First-principles data

InGaZnO4 (amorphous, low density, 5.53 g/cm³), Zn atom (with a share of the trapped electrons; neighbours O at 1.95, 2.23 and 2.27 Å; nearest metal Ga at 2.40 Å; 1.78 Å from the defect) at an O vacancy with one H 2.7 Å away (charge -1; as H on metal; the missing O was bonded to 1 Ga and 2 Zn; the metals nearest to the vacant site are Ga at 1.4 Å, Zn at 1.8 Å, Ga at 2.9 Å, Zn at 3.4 Å and Ga at 3.7 Å)
functional: LAK on r²SCAN geometries
remark: such values missed their lab check; a learned potential made the glass; metals trap two of the electrons, and in HSE06 such forms are almost never as stable as charge +1
⁶⁷Zn quadrupole coupling C_Q (eQV_zz/h): -37.5 MHz
EFG tensor asymmetry: 0.14

amorphous In-Zn oxide (In:Zn = 1:3), Zn atom (bonded to 4 O; 3.37 Å from the defect) at two interstitial H from a split H2 (charge 0; as one H on metal and a hydroxyl; the metals nearest to either H are Zn at 1.6 Å, Zn at 1.7 Å, Zn at 2.5 Å, Zn at 2.5 Å and In at 2.7 Å)
functional: r2SCAN meta-GGA
remark: such values missed their lab check; a learned potential made the glass; includes a lasting rearrangement of the glass
⁶⁷Zn quadrupole coupling C_Q (eQV_zz/h): 17.8 MHz
EFG tensor asymmetry: 0.74

amorphous In-Zn oxide (In:Zn = 1:2), Zn atom (bonded to 4 O; 2.77 Å from the defect) at interstitial H (charge -1; as a hydroxyl; nearest metals Zn at 2.7 Å, In at 2.7 Å, Zn at 2.8 Å, Zn at 3.1 Å and Zn at 3.1 Å)
functional: r2SCAN meta-GGA
remark: such values missed their lab check; a learned potential made the glass; it may ionize in a larger cell; metals trap two of the electrons, and in HSE06 such forms are almost never as stable as charge +1; includes a lasting rearrangement of the glass
⁶⁷Zn quadrupole coupling C_Q (eQV_zz/h): -21.5 MHz
EFG tensor asymmetry: 0.32

amorphous oxide with a metal composition of In:Ga:Zn = 5:1:6, Zn atom (bonded to 5 O; 3.64 Å from the defect) at interstitial H (charge -1; as H on metal; nearest metals In at 1.8 Å, In at 1.9 Å, In at 2.8 Å, Ga at 3.1 Å and In at 3.5 Å)
functional: HSE06 on r²SCAN geometries
remark: such values missed their lab check; a learned potential made the glass; usually not the lowest form at this charge; includes a lasting rearrangement of the glass
⁶⁷Zn quadrupole coupling C_Q (eQV_zz/h): -30.9 MHz

amorphous oxide with a metal composition of In:Ga:Zn = 2:1:3, Zn atom (bonded to 4 O; 3.03 Å from the defect) at an O vacancy (charge 0; the missing O was bonded to 2 In and 1 Zn; nearest metals In at 2.0 Å, Zn at 2.3 Å, In at 2.6 Å, Zn at 2.6 Å and In at 3.0 Å)
functional: r2SCAN meta-GGA
remark: such values missed their lab check; a learned potential made the glass; it may ionize in a larger cell
⁶⁷Zn quadrupole coupling C_Q (eQV_zz/h): 19.4 MHz
EFG tensor asymmetry: 0.40

amorphous gallium-zinc oxide (1:2 Ga:Zn), Zn atom (bonded to 4 O; 3.84 Å from the defect) at an O vacancy holding one H (charge -1; as H on metal; the missing O was bonded to 1 Ga and 3 Zn; nearest metals Zn at 1.8 Å, Zn at 1.9 Å, Zn at 1.9 Å, Ga at 2.3 Å and Zn at 3.2 Å)
functional: LAK on r²SCAN geometries
remark: such values missed their lab check; a learned potential made the glass; metals trap two of the electrons, and in HSE06 such forms are almost never as stable as charge +1
⁶⁷Zn quadrupole coupling C_Q (eQV_zz/h): -16.6 MHz

amorphous gallium-zinc oxide (1:1 Ga:Zn), Zn atom (bonded to 4 O; 2.64 Å from the defect) at interstitial H (charge -1; as a hydroxyl; nearest metals Zn at 2.3 Å, Zn at 2.5 Å, Zn at 2.6 Å, Zn at 2.6 Å and Ga at 2.8 Å)
functional: HSE06 on r²SCAN geometries
remark: such values missed their lab check; a learned potential made the glass; metals trap two of the electrons
⁶⁷Zn quadrupole coupling C_Q (eQV_zz/h): 31.2 MHz

amorphous In-Zn oxide (In:Zn = 1:1), Zn atom (bonded to 4 O at 1.96 to 2.00 Å) (the lower in coupling of 2 such), defect-free, quenched sample 6
functional: r2SCAN meta-GGA
remark: such values missed their lab check; a learned potential made the glass
⁶⁷Zn quadrupole coupling C_Q (eQV_zz/h): 19.1 MHz
EFG tensor asymmetry: 0.13

amorphous gallium-zinc oxide (1:5 Ga:Zn), Zn atom (bonded to 4 O; 3.50 Å from the defect) at an O vacancy holding two H (charge +2; as one H on metal and a hydroxyl; the missing O was bonded to 4 Zn; nearest metals Zn at 1.9 Å, Zn at 2.0 Å, Zn at 2.4 Å, Zn at 2.7 Å and Zn at 3.5 Å)
functional: HSE06 on r²SCAN geometries
remark: such values missed their lab check; a learned potential made the glass; the sign means little, as η is near 1
⁶⁷Zn quadrupole coupling C_Q (eQV_zz/h): -14.4 MHz

amorphous oxide with a metal composition of In:Ga:Zn = 1:3:6, Zn atom (bonded to 4 O; 3.51 Å from the defect) at interstitial H (charge -1; as H on metal; nearest metals Ga at 1.6 Å, Ga at 2.0 Å, Ga at 2.9 Å, In at 3.0 Å and Zn at 3.3 Å)
functional: LAK on r²SCAN geometries
remark: such values missed their lab check; a learned potential made the glass; usually not the lowest form at this charge
⁶⁷Zn quadrupole coupling C_Q (eQV_zz/h): 26.7 MHz

amorphous In-Zn oxide (In:Zn = 2:1), Zn atom (bonded to 4 O at 1.89 to 2.10 Å), defect-free, quenched sample 6
functional: r2SCAN meta-GGA
remark: such values missed their lab check; a learned potential made the glass
⁶⁷Zn quadrupole coupling C_Q (eQV_zz/h): -26.1 MHz
EFG tensor asymmetry: 0.77

amorphous gallium-zinc oxide (2:1 Ga:Zn), Zn atom (bonded to 3 O and 1 H; to 3 O without the defect; 1.69 Å from the defect) at an O vacancy with one H 2.2 Å away (charge -1; as H on metal; the missing O was bonded to 2 Ga and 1 Zn; the metals nearest to the vacant site are Ga at 1.2 Å, Zn at 1.9 Å, Ga at 2.4 Å, Ga at 2.7 Å and Zn at 3.1 Å)
functional: r2SCAN meta-GGA
remark: such values missed their lab check; a learned potential made the glass; metals trap two of the electrons
⁶⁷Zn quadrupole coupling C_Q (eQV_zz/h): -22.4 MHz
EFG tensor asymmetry: 0.63

amorphous indium-zinc oxide (1:5 In:Zn), Zn atom (bonded to 4 O; 3.36 Å from the defect) at an O vacancy holding one H (charge -1; as H on metal; the missing O was bonded to 4 Zn; nearest metals Zn at 1.7 Å, Zn at 1.8 Å, Zn at 1.9 Å, Zn at 2.1 Å and Zn at 3.2 Å)
functional: HSE06 on r²SCAN geometries
remark: such values missed their lab check; a learned potential made the glass; it may ionize in a larger cell; metals trap two of the electrons, and in HSE06 such forms are almost never as stable as charge +1
⁶⁷Zn quadrupole coupling C_Q (eQV_zz/h): 27.4 MHz

amorphous In-Ga-Zn oxide (In:Ga:Zn = 3:1:2), Zn atom (bonded to 4 O; 3.33 Å from the defect) at an O vacancy holding one H (charge -1; as H on metal; the missing O was bonded to 3 In and 1 Ga; nearest metals In at 2.0 Å, Ga at 2.1 Å, In at 2.2 Å, In at 2.2 Å and Zn at 3.3 Å)
functional: HSE06 on r²SCAN geometries
remark: such values missed their lab check; a learned potential made the glass; it may ionize in a larger cell; metals trap two of the electrons, and in HSE06 such forms are almost never as stable as charge +1
⁶⁷Zn quadrupole coupling C_Q (eQV_zz/h): 15.7 MHz

amorphous oxide with a metal composition of In:Ga:Zn = 3:2:1, Zn atom (bonded to 3 O and 1 H; to 4 O without the defect; 1.69 Å from the defect) at interstitial H (charge -1; as H on metal; nearest metals Ga at 1.7 Å, Zn at 1.7 Å, Ga at 2.4 Å, In at 2.9 Å and In at 2.9 Å)
functional: HSE06 on r²SCAN geometries
remark: such values missed their lab check; a learned potential made the glass; usually not the lowest form at this charge; the sign means little, as η is near 1
⁶⁷Zn quadrupole coupling C_Q (eQV_zz/h): 32.7 MHz

amorphous In-Zn oxide (In:Zn = 5:1), Zn atom (bonded to 5 O; 3.65 Å from the defect) at interstitial H (charge -1; as H on metal; nearest metals In at 1.9 Å, In at 2.0 Å, Zn at 2.7 Å, In at 2.9 Å and In at 3.5 Å)
functional: LAK on r²SCAN geometries
remark: such values missed their lab check; a learned potential made the glass; usually not the lowest form at this charge; includes a lasting rearrangement of the glass; the sign means little, as η is near 1
⁶⁷Zn quadrupole coupling C_Q (eQV_zz/h): 23.9 MHz